compound & symmetry & case & functional & remark & result \\
\hline
Al4NP2As & P-4m2 & - & HSE06 & - & lowest optical phonon at the zone centre (negative if imaginary) 93.52 cm⁻¹ \\
ordered TaGe0.75Sn0.25 & Pm, #6 & - & PBEsol & - & lowest optical phonon at the zone centre (negative if imaginary) -79.11 cm⁻¹ \\
Sb2CrO2Se3 & I4/mmm & - & PBEsol & - & lowest optical phonon at the zone centre (negative if imaginary) 32.77 cm⁻¹ \\
Ni2CuIn & P4/mmm & - & HSE03 & - & lowest optical phonon at the zone centre (negative if imaginary) 124.5 cm⁻¹ \\
wurtzite CdSe & P63mc & -1% biaxial strain in the (10-10) plane & PET-OMat-S (machine-learned potential) & - & lowest optical phonon at the zone centre (negative if imaginary) 35.35 cm⁻¹ \\
SnBeSeTe & P63mc & - & rVV10 & - & lowest optical phonon at the zone centre (negative if imaginary) 13.47 cm⁻¹ \\
TiNbMoZn intermetallic & P4mm, #99 & ε_[001] = -2%, uniaxial & PBEsol & - & lowest optical phonon at the zone centre (negative if imaginary) 150.7 cm⁻¹ \\
MgCd2HgTe4 (magnesium cadmium mercury telluride) & Amm2, #38 & - & PBEsol & - & lowest optical phonon at the zone centre (negative if imaginary) 22.35 cm⁻¹; mean lattice thermal conductivity at 300 K 2.065 W/(m K); mean lattice thermal conductivity at 300 K with a single isotope of each element 2.081 W/(m K) \\
gamma-Ni2SiO4 & - & +0.8% isotropic strain within the (110) plane & SevenNet-0 (machine-learned potential) & - & lowest optical phonon at the zone centre (negative if imaginary) 116.5 cm⁻¹ \\
Ca2In2O5 (calcium indium oxide) & I-42m, #121 & - & r2SCAN & - & lowest optical phonon at the zone centre (negative if imaginary) 153.8 cm⁻¹; mean electronic relative permittivity 3.954; long-wavelength refractive index (mean over directions) 1.989; birefringence (extraordinary less ordinary index) 0.062 \\
ZnCuGaAl intermetallic & Cmme, #67 & - & PET-OMat-S (machine-learned potential) & doubtful: it relaxed to a cell whose proportions differ from the given one's by over 8% & lowest optical phonon at the zone centre (negative if imaginary) 29.47 cm⁻¹ \\
In3AlSbAs3 & Pmm2, #25 & lattice parameters set to In3AlSbP3 values & PBEsol & - & lowest optical phonon at the zone centre (negative if imaginary) 34.31 cm⁻¹ \\